Q: What does HSE06 give for LiNbO3-type ZnTiO3 in R3c?
A: The cell volume per atom is 10.3 A^3/atom.

Task: estimate the PET-OMat-S (machine-learned potential) result for Al2La4PdPt in Pmm2.
Answer: formation energy from the elements -0.66 eV atom⁻¹

Q: What does PBEsol give for Ag3Ga2InSe6 in C2/m?
A: The cell volume per atom is 20.3 A^3/atom.

Task: estimate the r²SCAN+rVV10 result for NbRhV4 in F-43m.
Answer: electronic density of states near the Fermi level (within about 0.2 eV) 1.203 states/eV per atom

Task: estimate the PBEsol result for In2Au4BiSb in Amm2.
Answer: calculated band-gap energy 0.00 eV

Q: What does HSE06 give for As2Ga3P in I-4m2?
A: The formation energy from the elements is -0.48 eV atom⁻¹.

Task: estimate the r²SCAN result for Ir3Co4Rh in P4mm.
Answer: electronic density of states near the Fermi level (within about 0.2 eV) 1.048 states/eV per atom, spin polarization near the Fermi level -35.57 % and largest local magnetic moment (spin contribution) 2.035 μB

Q: What does GAM give for MoN in I4/mmm (on the lattice of CrN)?
A: The electronic density of states near the Fermi level (within about 0.4 eV) is 0.764 states/eV per atom.